Computed values

Formula, Symmetry, Case, measured, Functional, Result
InCuTe2, P-4m2, -, "InCuTe2 (chalcopyrite, I-42d): density = 6.1 g/cm³", PBE+D3(BJ), lattice constant a 4.280 Å; lattice constant c 5.823 Å; density 6.750 g/cm³; mean distance to the nearest neighbour 2.802 Å; mean spacing of the layers 5.823 Å
Ge3N4, I-43d, "Hf incorporated on the Ge sublattice, 1/12 substitution", -, PBEsol, lattice constant a 6.873 Å; mean distance from the doped site to its 4 nearest neighbours 2.025 Å; change in volume per atom 2.766 %
VTa2C3, Immm, -, -, PBEsol, lattice constant a 3.079 Å; lattice constant b 4.362 Å; lattice constant c 9.213 Å; density 12.05 g/cm³; mean distance to the nearest neighbour 2.154 Å; shortest distance between two atoms 2.142 Å
zinc-blende GaN, F-43m, -, a = 4.5 Å (cubic), PBE, lattice constant a 4.548 Å
Ge2Sn, P-3m1, -, -, PBE, lattice constant a 4.266 Å; lattice constant c 10.68 Å; density 5.208 g/cm³; mean distance to the nearest neighbour 2.591 Å; shortest distance between two atoms other than H 2.512 Å
HfO2, P42/nmc, "N substituting for O, under -2% of biaxial strain in the (001) plane, 25% N", -, PBEsol, lattice constant a 3.481 Å; lattice constant c 5.190 Å; mean distance from the doped site to its 2 nearest neighbours 2.170 Å; change in volume per atom 0.190 %
AlScYN3, P3m1, -, -, LDA, lattice constant a 3.157 Å; lattice constant c 7.651 Å
MoSeTe, Pmn21, -, -, PBE+D3(BJ), lattice constant a 3.367 Å; lattice constant b 6.140 Å; lattice constant c 12.72 Å; density 7.643 g/cm³; mean distance to the nearest neighbour 2.602 Å; mean spacing of the layers 6.358 Å
Ga4N2PAs, P3m1, "Cd incorporated on the Ga sublattice (next to 4 N), 6.25% Cd-doped", -, PBE, lattice constant a 3.595 Å; lattice constant c 12.03 Å; mean distance from the doped site to its 4 nearest neighbours 2.311 Å; change in volume per atom 1.006 %
Sn2AuPd3, P-3m1, -, -, PBEsol, lattice constant a 4.543 Å; lattice constant c 5.690 Å
ZnBi, Pbca, "Pb substituting for Bi, 6.25% Pb", -, LDA, lattice constant a 6.302 Å; lattice constant b 7.865 Å; lattice constant c 8.158 Å; mean distance from the doped site to its 5 nearest neighbours 2.790 Å; change in volume per atom -0.288 %
PtRu11, Pmm2, -, -, PBE, lattice constant a 2.727 Å; lattice constant b 12.95 Å; lattice constant c 4.727 Å